DFT results

Pt6Cr2B, thin film exposing the (111) face, thickness t ≈ 14 Å (ordered-cell indices) by HSE12 => calculated band gap 0.00 eV